BaSrCa₂Bi₂O [I4mm], same cell size and shape as BaSrCa₂Sb₂O by DSH -> calculated E_gap 1.1 eV